{"formula": "bare TiN(100)", "case": "inhibitor layer of trimethoxy(phenyl)silane (bound by SiPh(OMe)3 → SiC8H11O2* + CH3O*), 1.78 nm² cell, 0.6 molecules per nm²", "xc": "r²SCAN+rVV10", "average length of the Si–N bonds anchoring the molecules to the surface [Å]": 1.70, "average length of the O–Ti bonds anchoring the molecules to the surface [Å]": 2.30, "mean Bader charge of the largest adsorbed fragment of a molecule [e]": 0.66, "change in the cell's dipole moment from the uninhibited surface (positive if its positive end points outward) [e Å]": 0.36}